Calculated properties

CdO (space group F-43m) by DFT (PBEsol) → polycrystalline shear modulus in the Voigt-Reuss-Hill approximation 15.40 GPa, Young's modulus (Voigt–Reuss–Hill average) 44.05 GPa, C11 112.8 GPa, C12 100.8 GPa, C44 28.38 GPa
rutile (O2Ti) by Buckingham (force field) → polycrystalline shear modulus in the Voigt-Reuss-Hill approximation 116.5 GPa, Young's modulus (Voigt–Reuss–Hill average) 300.3 GPa, structural energy difference relative to the C2/m form -154.3 meV/atom; vs observed: shear modulus 111 GPa (rutile), Young's modulus 283 GPa (rutile, ceramic)
tetragonal HfWZn6 (space group P4/mmm) by PET-OMat-S (machine-learned potential) → polycrystalline shear modulus in the Voigt-Reuss-Hill approximation 63.41 GPa, Young's modulus (Voigt–Reuss–Hill average) 163.8 GPa, C11 184.0 GPa, C12 106.8 GPa, C13 102.3 GPa, C33 188.1 GPa
trigonal ordered HgS0.75Se0.25 (space group P3m1) by Stillinger-Weber (force field) → polycrystalline shear modulus in the Voigt-Reuss-Hill approximation 22.69 GPa, Young's modulus (Voigt–Reuss–Hill average) 60.85 GPa, C11 96.01 GPa, C12 50.33 GPa, C13 45.38 GPa, C33 100.2 GPa
SnSi3 (space group R3m), on the lattice of GeSi3 by GFN1-xTB (tight binding) → polycrystalline shear modulus in the Voigt-Reuss-Hill approximation 16.46 GPa, Young's modulus (Voigt–Reuss–Hill average) 46.93 GPa, C11 142.9 GPa, C12 90.47 GPa, C13 76.65 GPa, C33 171.3 GPa
L12 Au3Pd by PET-OMAD-S (machine-learned potential) → polycrystalline shear modulus in the Voigt-Reuss-Hill approximation 33.48 GPa, Young's modulus (Voigt–Reuss–Hill average) 94.32 GPa, C11 198.8 GPa, C12 157.9 GPa, C44 46.56 GPa, Poisson's ratio νH in the Hill approximation 0.408
AlGa2P2As (space group Imm2) by PET-MAD-S 1.6 (machine-learned potential) → polycrystalline shear modulus in the Voigt-Reuss-Hill approximation 45.64 GPa, Young's modulus (Voigt–Reuss–Hill average) 113.4 GPa
Mn2NiZnAl4 (space group Pmmm) by SevenNet-0 (machine-learned potential) → polycrystalline shear modulus in the Voigt-Reuss-Hill approximation 42.25 GPa, Young's modulus (Voigt–Reuss–Hill average) 114.2 GPa, Poisson's ratio νH in the Hill approximation 0.352, speed of sound (longitudinal, polycrystalline) 5.917 km s⁻¹, aggregate shear-wave velocity VS 2.830 km s⁻¹, ΘD (elastic) 398.4 K